Calculated properties

trigonal MgZnSSe [P3m1, no. 156], (112̄0) face, 6.0 Å film
functional: r2SCAN
surface energy: 0.5 J/m²

hcp Y [P6₃/mmc, no. 194], (101̄1) face, 10.9 Å film
functional: r2SCAN
remark: doubtful: it includes the strain energy of another functional's geometry
surface energy: 1.1 J/m²

alpha-Si3N4 [P31c], Ge substituting for Si (site 2 of 2), 1 in 12
functional: PBE
lattice constant a: 7.847 Å
lattice constant c: 5.685 Å
mean distance from the doped site to its 4 nearest neighbours: 1.836 Å
change in volume per atom: 1.566 %

rhombohedral CoMn [R3̄m, no. 166], (101̄0) face, 5.6 Å film
functional: PBE
remark: doubtful
density of states within about 0.2 eV of the Fermi level: 1.999 states/eV per atom

2H-Si₀.₅Ge₀.₅
functional: SevenNet-l3i5 (machine-learned potential)
volume: 22 Å³ per atom

orthorhombic Ge₂Si [Cmcm, no. 63], (001) face, 16.4 Å film, hydrogen-capped
functional: HSE06@PBE
calculated smallest direct gap: 0.817 eV

rhombohedral ordered Si₀.₅Ge₀.₂₅Sn₀.₂₅ [R3m, no. 160]
functional: PBE
remark: doubtful
density of states within about 0.2 eV of the Fermi level: 0.058 states/eV per atom

TiN, (001) face, 10.5 Å film
functional: PBEsol
mean distance to the nearest neighbour: 2.059 Å
distance between the film's outermost nuclei: 8.531 Å
shortest distance between two atoms: 1.991 Å

triclinic TaNbBr₅Cl₃ [P1, no. 1]
functional: r2SCAN+SOC
calculated band gap: 1.1 eV

NbReSi4 [C2/m]
functional: PET-OMat-S (machine-learned potential)
formation energy: -0.4 eV per atom

NiPt3GeSi3 [Pm]
functional: PBE
mean distance from Pt to its 10 nearest neighbours: 2.683 Å
mean distance from Ni to its 10 nearest neighbours: 2.632 Å

VFe, (110) film, about 10 Å thick
functional: PBEsol
remark: doubtful
density of states within about 0.2 eV of the Fermi level: 1.167 states/eV per atom
spin polarisation near the Fermi level: 26.03 %
largest spin moment on one atom: 1.104 μB